Formula  Symmetry  Method  Remark  Result
TaSe3  P21/m  r2SCAN+rVV10  metallic, and in good metals electrons carry most of the heat  B/G 1.82; v_l 3.41 km/s; transverse sound velocity 1.92 km/s; mean acoustic wave velocity 2.13 km/s; Θ_D 229 K; κ_ph,min 0.52 W m-1 K-1
LaZnBiO  P4/nmm, no. 129  r²SCAN  -  per-atom electron population of the occupied La(5d) states 1.3; DOS-weighted average of E − E_VBM over occupied La 5d states -4.63 eV; per-atom electron population of the occupied La(4f) states 0.2; DOS-weighted average of E − E_VBM over occupied La 4f states -3.69 eV; per-atom electron population of the occupied Zn(3d) states 10; DOS-weighted average of E − E_VBM over occupied Zn 3d states -7.90 eV
CaPd5  P6/mmm, no. 191  r²SCAN  -  calcium 3d density of states at the Fermi energy per eV per calcium atom 0.13; palladium 4d density of states at the Fermi energy per eV per palladium atom 0.92
Gd6RuSi2S14  P3, no. 143  r²SCAN  -  electric field gradient V_zz at Ru -0.34 ×10²¹ V/m²; asymmetry parameter η of the Ru EFG tensor 0.08; unsigned quadrupole coupling constant (QCC) of Ru 3.80 MHz; position of the highest-frequency peak in the ruthenium NQR spectrum 1.14 MHz
LaNi2Zn5  Immm, no. 71  r²SCAN  -  ⟨V_Bader⟩(La) 22.0 Å³; ⟨V_Bader⟩(Ni) 15.2 Å³; ⟨V_Bader⟩(Zn) 15.5 Å³
NbNi6Zn5  P2/m, no. 10  r²SCAN  -  V/N 12.1 Å^3/atom
CuHg2GaSe4  I-4, no. 82  r2SCAN+rVV10  -  real relative permittivity (n² − k²) at 633 nm 9.4; dielectric loss factor ε″ at 633 nm wavelength 8.9
Cs2As2OF10  P2_1/m, no. 11  r2SCAN shifted to the HSE06 gap  -  RI (long-wavelength limit) 1.45; ε_inf 2.09; refractive index at 589 nm 1.45; double refraction at long wavelengths 0.014; birefringence at 589 nm 0.015; V_d 89
YSb3  Pmm2  r2SCAN+rVV10  -  V/N 30.1 Å^3/atom
RbAcGeO4  P2_1/m, no. 11  r²SCAN  -  electric field gradient V_zz at Rb 3.42 ×10²¹ V/m²; asymmetry parameter η of the Rb EFG tensor 0.04; unsigned quadrupole coupling constant (QCC) of Rb 11.0 MHz; position of the highest-frequency peak in the rubidium NQR spectrum 5.52 MHz; electric field gradient V_zz at Ac 22.9 ×10²¹ V/m²; asymmetry parameter η of the Ac EFG tensor 0.98
Zn3Ga7  C2/m, no. 12  r²SCAN  -  ω_p 10.39 eV; square root of the mean-square Fermi velocity 14.7 ×10⁵ m/s; electrical resistivity times electron MFP 7.01 ×10⁻¹⁶ Ω m²; lowest plasma frequency ω_p 10.06 eV; plasma frequency along the direction where it is highest 10.64 eV; ρλ along the most favorable axis 6.75 ×10⁻¹⁶ Ω m²
CsBeVTe3  P2_1/m, no. 11  r2SCAN+rVV10  -  E_hull 17 meV/atom; atomization energy per atom 3.58 eV atom⁻¹; crystallographic density D_x 5.10 g/cc; formation energy per atom including spin-orbit coupling -0.717 eV atom⁻¹
ZnGa2Br8  C2/m, no. 12  r2SCAN+rVV10  -  mean Bader charge on zinc atoms 1.09 e; mean Bader charge on gallium atoms 1.40 e; mean Bader charge on bromine atoms -0.49 e
GeTaTe6  C2/m, no. 12  r2SCAN+rVV10  -  per-atom electron population of the occupied Ge(4s) states 1.6; band center ε_4s − E_F of occupied Ge states -8.65 eV; per-atom electron population of the occupied Ge(4p) states 2.4; per-atom electron population of the occupied Ta(5d) states 4.0; band center ε_5d − E_F of occupied Ta states -3.28 eV; per-atom electron population of the occupied Te(5s) states 1.9
Sb3O4F  P2/c  r²SCAN  -  r2SCAN E_g w/o SOC 3.04 eV
double perovskite La2MgTiO6  -  r²SCAN  -  mean Bader charge on lanthanum atoms 2.15 e; mean Bader charge on magnesium atoms 1.75 e; mean Bader charge on titanium atoms 2.32 e; mean Bader charge on oxygen atoms -1.39 e
TlGeF5  C2/c, no. 15  r²SCAN  -  E_f -2.51 eV atom⁻¹
Li3GdAs2  P-3m1, no. 164  r²SCAN  -  E_f -1.14 eV atom⁻¹
BaSrCa2S4  Imma, no. 74  r2SCAN+rVV10  -  per-atom electron population of the occupied Ba(5p) states 6.0; DOS-weighted average of E − E_VBM over occupied Ba 5p states -11.44 eV; per-atom electron population of the occupied S(3p) states 5.5; DOS-weighted average of E − E_VBM over occupied S 3p states -1.19 eV
Pd3Au3Al  Cmmm  r²SCAN  -  V/N 16.7 Å^3/atom
FrBeF3  Pnma, no. 62  r²SCAN  -  mean Bader charge on francium atoms 0.95 e; mean Bader charge on beryllium atoms 1.78 e; mean Bader charge on fluorine atoms -0.91 e
VPO4  Pnma, no. 62  r2SCAN+U  -  C44 49.2 GPa; C55 45.2 GPa; C66 65.7 GPa
VP4O12  P21  r2SCAN+U  -  opposite-spin valence band edge below the VBM 0.70 eV; opposite-spin conduction band edge above the CBM 0.79 eV
Sc4Zr5  I4/mmm  r²SCAN  -  per-atom electron population of the occupied Sc(3d) states 1.8; band center ε_3d − E_F of occupied Sc states -1.06 eV; per-atom electron population of the occupied Zr(4d) states 3.2; band center ε_4d − E_F of occupied Zr states -1.23 eV